Simulation summary

Compound; Symmetry; Theory; Result
orthorhombic YAgF4; Cmmm, no. 65; r2SCAN; "mean Bader charge (Ag) 0.81 e; mean Bader charge (Y) 2.40 e; mean Bader charge (F) -0.80 e"
tetragonal SrPdAuSn2; P4/nmm, no. 129; r2SCAN; "mean Bader charge (Sr) 1.43 e; mean Bader charge (Pd) -0.99 e; mean Bader charge (Au) -0.88 e; mean Bader charge (Sn) 0.22 e"
rhombohedral NiFeO3; R3, no. 146; r2SCAN+U; "mean Bader charge (Ni) 1.38 e; mean Bader charge (Fe) 1.94 e; mean Bader charge (O) -1.11 e"
hexagonal Y3CuGa3Sn2; P-62m, no. 189; r2SCAN; "mean Bader charge (Y) 1.58 e; mean Bader charge (Cu) -0.70 e; mean Bader charge (Ga) -0.41 e; mean Bader charge (Sn) -1.40 e"